compound & space group & case & method & density of states within about 0.2 eV of the Fermi energy [states/eV per atom] \\
\hline
Se₂TaTe₂Zr & P3̄m1 & at a pressure of 0.5 GPa & r2SCAN+D3(BJ) & 0.457 \\